First-principles data

Zr<sub>3</sub>Ti<sub>3</sub>Sn<sub>2</sub>Si (P-62m, hexagonal), Mn incorporated on the Zr sublattice, 1 in every 9 substituted
functional: r2SCAN
lattice parameter a: 7.286 Å
unit cell dimension c: 3.855 Å
mean distance between the dopant and its 11 nearest neighbours: 3.060 Å
relative variation of the volume per atom: -0.822 %

ordered Sn<sub>0.125</sub>Ge<sub>0.875</sub> (Pm, monoclinic), P incorporated on the Ge sublattice (site 14 of 14), doped with 3.57% phosphorus
functional: r2SCAN
lattice parameter a: 7.106 Å
b-axis lattice constant: 4.092 Å
unit cell dimension c: 13.37 Å
mean distance between the dopant and its 4 nearest neighbours: 2.483 Å
relative variation of the volume per atom: -0.047 %

ordered HfS<sub>0.5</sub>Se<sub>1.5</sub>, Te incorporated on the Se sublattice (site 1 of 3) in a sheet, 1 in every 18 substituted
functional: r2SCAN
lattice parameter a: 3.751 Å
b-axis lattice constant: 6.493 Å
thickness between the outermost atoms: 3.483 Å
mean distance between the dopant and its 3 nearest neighbours: 2.896 Å
relative change in area per atom: 0.462 %

Cd2Hg2SeTe3 (P-4m2)
functional: r2SCAN
lattice parameter a: 4.579 Å
unit cell dimension c: 12.85 Å

Ba<sub>2</sub>CaAu (P4mm, tetragonal), Zr incorporated on the Ba sublattice (9-fold site), 1 in every 16 substituted
functional: r2SCAN
lattice parameter a: 3.888 Å
unit cell dimension c: 10.68 Å
mean distance between the dopant and its 9 nearest neighbours: 3.319 Å
relative variation of the volume per atom: -2.868 %

Ag<sub>2</sub>InSbSe<sub>4</sub> (Aem2, orthorhombic)
functional: HSE06
lattice parameter a: 8.289 Å
b-axis lattice constant: 8.348 Å
unit cell dimension c: 13.35 Å
ρ: 5.523 g/cc
nearest-neighbor distance averaged over all atoms: 2.605 Å
average bond length from Sb to its 4 closest atoms: 2.761 Å

SrO<sub>2</sub> (Cmcm, orthorhombic)
functional: HSE06
lattice parameter a: 5.139 Å
b-axis lattice constant: 8.282 Å
unit cell dimension c: 4.893 Å

ordered Hf<sub>0.75</sub>Ti<sub>0.25</sub>S<sub>1.25</sub>Se<sub>0.75</sub> (Cm, monoclinic), Sb incorporated on the Se sublattice (next to 2 Hf and 1 Ti), 1 in every 9 substituted
functional: r2SCAN+D3(BJ)
lattice parameter a: 12.52 Å
b-axis lattice constant: 7.220 Å
unit cell dimension c: 6.050 Å
mean distance between the dopant and its 3 nearest neighbours: 2.893 Å
relative variation of the volume per atom: 0.658 %

Hf3TaSiGe (Aem2)
functional: r2SCAN
lattice parameter a: 9.044 Å
b-axis lattice constant: 5.214 Å
unit cell dimension c: 9.209 Å
ρ: 12.50 g/cc
nearest-neighbor distance averaged over all atoms: 2.697 Å
average bond length from Ge to its 10 closest atoms: 2.742 Å

MgPb2Se3 (P-3m1), Cl substituting for Se (site 3 of 4), 1 in 18
functional: r2SCAN
lattice parameter a: 4.141 Å
unit cell dimension c: 21.36 Å
mean distance between the dopant and its 6 nearest neighbours: 3.152 Å
relative variation of the volume per atom: -0.085 %

LuPdAl (P31m), Au substituting for Pd (6-fold site), 1 in 9
functional: r2SCAN
lattice parameter a: 6.944 Å
unit cell dimension c: 4.093 Å
mean distance between the dopant and its 6 nearest neighbours: 2.667 Å
relative variation of the volume per atom: 0.483 %

BaGa<sub>4</sub>O<sub>7</sub> (Pmn2<sub>1</sub>, orthorhombic), Cd incorporated on the Ga sublattice (site 1 of 2), 1 in every 16 substituted
functional: HSE06
lattice parameter a: 13.35 Å
b-axis lattice constant: 5.407 Å
unit cell dimension c: 4.983 Å
mean distance between the dopant and its 4 nearest neighbours: 2.222 Å
relative variation of the volume per atom: 1.067 %

TiPd<sub>2</sub> (I4/mmm, tetragonal), Ni incorporated on the Pd sublattice, 1 in every 18 substituted
functional: r2SCAN
lattice parameter a: 3.243 Å
unit cell dimension c: 8.629 Å
mean distance between the dopant and its 14 nearest neighbours: 2.865 Å
relative variation of the volume per atom: -1.025 %

CsRb<sub>2</sub>IrO<sub>4</sub> (I-4m2, tetragonal)
functional: r2SCAN
lattice parameter a: 6.604 Å
unit cell dimension c: 7.686 Å

In3Ga3Al2N8 (C222)
functional: r2SCAN
lattice parameter a: 9.276 Å
b-axis lattice constant: 9.350 Å
unit cell dimension c: 4.638 Å

MgZnSiO4 (Pmc21)
functional: r2SCAN
lattice parameter a: 2.794 Å
b-axis lattice constant: 4.964 Å
unit cell dimension c: 9.095 Å